Calculated properties

quartz (silicon dioxide) (P3221), complex formed by C substituting for Si and interstitial Na, charge +1, atom: O with 1 C at 1.42 Å, 1 Si at 1.67 Å and 1 Na at 2.25 Å, 1.4 Å from the defect by DFT (r2SCAN) -> ground-state partial charge on oxygen from Bader analysis -1.40 e, change in O Bader charge relative to the perfect crystal 0.23 e
Al–Cl bond cleavage in Al(N(CH3)2)2Cl* to give Al(N(CH3)2)2* and Cl* on the Al-terminated (100) surface of RuAl by RPBE//rev-vdW-DF2 -> transition-state energy relative to the adsorbed reactant 0.57 eV, transition-state energy referenced to the vapor-phase reactant -1.02 eV
a free-standing (001) film of 6 cation layers cut from polar orthorhombic (Pca21) ZrO2, polar axis c, 1×2 cell, with 1 × (O²⁻ added on the positive face and O²⁻ taken off on the negative face) per 53 Å² cell by HSE06 on r²SCAN+rVV10 geometries (remark: not checked against measurements) -> E_surf (mean of both faces) 1.75 J/m², ΔE vs. bulk monoclinic (P21/c) 547.9 meV per cation, parent-crystal ΔE vs. bulk monoclinic (P21/c) 62.7 meV per cation, E_vac at the face with positive polarisation charge referenced to E_vac at the face with negative polarisation charge -0.58 eV
hydrogenated amorphous carbon (a-C:H) with 36% H (modelled as C96H54), one NH3 molecule, at one cell's lowest site, centred 2.6 Å from the nearest atom of the undisturbed glass, closest contact H to H 2.43 Å, at rest by r²SCAN+rVV10 (remark: the glass is a bond-switching model; for the intact gas, which may also react with the glass) -> harmonic wavenumber ν̃ of the 7th highest guest mode in a rigid glass matrix 270 cm-1, harmonic wavenumber ν̃ of the 8th highest guest mode in a rigid glass matrix 220 cm-1, harmonic wavenumber ν̃ of the 9th highest guest mode in a rigid glass matrix 190 cm-1, harmonic wavenumber ν̃ of the 10th highest guest mode in a rigid glass matrix 90 cm-1, harmonic wavenumber ν̃ of the 11th highest guest mode in a rigid glass matrix 70 cm-1
bare (100) face of TiN, reaction [C5H9O2]* + MoO2Cl2 → Cl* + [C5H9O2]MoO2Cl* at a full inhibitor layer of pivalic acid (bound by tBuCOOH → C5H9O2* + ½ H2; 3.9 per nm²), 1.78 nm² surface unit cell, gas-phase pressure of 10 Pa by transition-state theory on r²SCAN+rVV10 (remark: not checked against measurements; from a constrained structure, not a true saddle; its electronic state is in doubt; the adsorbed precursor is ionized, so this holds only at about one per cell; the reference layer relaxed to a lower form; with estimated vibrations) -> Arrhenius Ea of the reaction from the adsorbed state at 400 °C 3.09 eV, base-10 logarithm of the Arrhenius A factor for reaction from the adsorbed precursor state in s⁻¹ at 400 °C 10.5, lg(k/s⁻¹) for the reaction starting from the adsorbed state, 400 °C -12.6
wurtzite AlN with 41.7% Gd on the cation sublattice, zero stress, one Al28Gd20N48 special quasirandom structure (SQS), single-domain by DFT-PBEsol (remark: not checked against measurements) -> piezoelectric constant e33 1.98 C/m², piezoelectric constant e31 -0.71 C/m², piezoelectric constant e15 -0.43 C/m², substrate-clamped piezoelectric coefficient (e31,f) -1.89 C/m²
beta-silicon nitride, complex formed by interstitial H and interstitial O, spin magnetic moments of 1 and 0 μB in charge states -2 and -3, respectively, metastable in charge state -3 by DD-r²SCAN (remark: one charge is never the lowest (negative U); the pair isn't bound at some charges; such barriers missed their lab check, and real ones can be far lower) -> classical barrier for electron capture at charge state -2 (configuration-coordinate diagram) 0.24 eV, Eb (Marcus), electron capture, q = -2 0.22 eV
am-In2O3, 108 O atoms, quenched sample no. 1, free of defects by LAK on r²SCAN geometries (remark: such values missed their lab check; a learned potential made the glass) -> average absolute nuclear quadrupole coupling constant C_Q of ¹⁷O across all sites 2.85 MHz, ¹⁷O QCC C_Q (mean magnitude over the 36 oxygen atoms coordinated to 3 metal centers) 3.95 MHz, ¹⁷O QCC C_Q (mean magnitude over the 72 oxygen atoms coordinated to 4 metal centers) 2.29 MHz
amorphous In-Zn-O with In:Zn = 1:5, O atom (neighbours Zn at 1.93 Å (which has 5 O), Zn at 1.94 Å (3 O), Zn at 2.03 Å (5 O), In at 2.17 Å (6 O); 3.0 Å from the defect) at an O vacancy holding one H (charge -1; as H on metal; the missing O was bonded to 4 Zn; nearest metals Zn at 1.8 Å, Zn at 1.9 Å, Zn at 2.4 Å, Zn at 2.6 Å and Zn at 3.2 Å) by HSE06 on r²SCAN geometries (remark: such values missed their lab check; a learned potential made the glass; it may ionize in a larger cell; metals trap two of the electrons, and in HSE06 such forms are almost never as stable as charge +1) -> ¹⁷O quadrupolar coupling constant C_Q -1.77 MHz, asymmetry parameter η of the electric field gradient tensor 0.82
gas-phase dissociative electron attachment e⁻ + MgH(OMe) → MgH⁻ + OCH3 by CCSD(T)//ωB97X-D3(BJ) (remark: not checked against measurements) -> thermochemical threshold Eth(0 K) 3.40 eV
Al–I scission reaction Al(C5H7O2)I2* → Al(C5H7O2)I* + I* (C5H7O2 = acac) on Al/Rh-terminated RhAl(110), acac: acetylacetonate by optB88-vdW//rev-vdW-DF2 (remark: this method puts whole depositions too far uphill; an adsorbate has partly split; a pose with a barely broken bond is lower) -> ΔEr (each adsorbed species calculated separately) -0.10 eV
reaction Rh(acac)(CO)2(g) → Rh(s) + CH2CO(g) + C2H2(g) + 3 CO(g) + 3/2 H2(g), acac: acetylacetonate by rev-vdW-DF2 (remark: this method missed its lab check, putting depositions too far uphill) -> ZPE-uncorrected reaction energy (electronic energies only) 6.89 eV, reaction free energy at 200 °C with each gas at 1 bar 2.34 eV, reaction free energy at 300 °C with each gas at 1 bar 1.53 eV, reaction free energy at 400 °C with each gas at 1 bar 0.72 eV
pyridine adsorbed on bare wurtzite ZnO(10-10), coverage 0.75 per nm², intact by r²SCAN+rVV10 -> substrate deformation energy E_def,sub 0.25 eV, adsorbate distortion energy 0.04 eV, interaction energy between the deformed adsorbate and the deformed surface -1.81 eV, nonlocal dispersion contribution to the adsorption energy -0.26 eV
first intermediate in the aqueous cleavage of the Si-N bond of Si(OPO(OH)2)(OH)2-NHSiH3 (a cluster model of nitride in phosphoric acid) by acid hydrolysis with H3O⁺, 3 further explicit waters, etchant at 1 mol/L, associative path; at this point: adduct by B3LYP-D4/C-PCM -> distance between the central Si and the leaving N 1.920 Å
SiH4 at the H-terminated 4H-SiC(000-1) surface, one H atom per topmost C, molecular adsorption, coverage 1.02 nm⁻² by r²SCAN+rVV10 -> Bader net charge on the adsorbed molecule or its fragments 0.00 e, vacuum level shift ΔE_vac due to adsorption 0.00 eV
fluorite-type cobalt disilicide, Nb substituting for Co by DFT (r2SCAN) (remark: not checked against measurements) -> V_rel 13.0 Å^3, lower bound over defect orientations of the formation energy change per unit tensile biaxial strain in the (001) plane -387 meV/%, largest (most positive or least negative) strain derivative of the formation energy among defect orientations, (001) biaxial tension 2 meV/%, dE_f/dε for uniaxial stress ∥ [100] (ε > 0 in tension, min. over orientations) -121 meV/%, maximum ∂E_form/∂ε over orientations, uniaxial tension along [100] with lateral relaxation 122 meV/%